DFT results

Crystal  Space group  System  Method  Remark  Result
Ge1 Se2 Sn1  Pmc2_1  -  rVV10  -  lattice constant a 4.081 Å; lattice constant b 4.577 Å; lattice constant c 11.54 Å; density 5.383 g/cm³; mean distance to the nearest neighbour 2.663 Å; mean distance from Sn to its 3 nearest neighbours 2.836 Å
corundum-type Lu2S3(0001) surface  -  12.0 Å film  AM05  -  electron affinity 4.70 eV
Mo2 W1(001) surface  Fmmm  20.2 Å film  DFT-PBE  -  work function 4.50 eV
N4 Nb3 Ta1  Imm2  -  DFT (LDA)  -  density of states within about 0.2 eV of the Fermi level 0.105 states/eV per atom
Mo1 S3 Te1 W1  Pmn2_1  -  MACE-MPA-0+D3(BJ) (machine-learned potential)  -  formation energy -0.73 eV/atom
Cl4 Cs1 K2 Na1  Amm2  -  DFT (LDA)  doubtful: it includes the strain energy of another functional's geometry  energy of mixing from CsKCl2 and NaKCl2 in the Cmcm structure 40.27 meV/atom
rutile IrO2  -  Cr_{Ir}, 1 in 8  DFT-r2SCAN  -  lattice constant a 4.484 Å; lattice constant c 3.135 Å; mean distance from the doped site to its 6 nearest neighbours 1.951 Å; change in volume per atom -0.985 %
Br1 Cl5 Co3  Cm  -  DFT-PBEsol  -  largest spin moment on one atom 2.435 μB
Cl2 Li5 N1  R-3m  -  DFT-r2SCAN  -  lattice constant a 3.623 Å; lattice constant c 28.56 Å
Mo2CrN3  P-6m2  neutral Mo vacancy, 24-atom cell  DFT-PBEsol  -  mean outward shift of the defect site's first shell of neighbours 0.047 Å; largest shift of a host atom 0.088 Å
K4 Ni1 Pt1(11-20) surface  R-3m  8.0 Å film  DFT-PBEsol  doubtful  density of states within about 0.2 eV of the Fermi level 0.921 states/eV per atom
N2 Nb1 Ta1(010) surface  Pmc2_1  11.5 Å film  PET-OMat-S (machine-learned potential)  -  surface energy 0.96 J/m2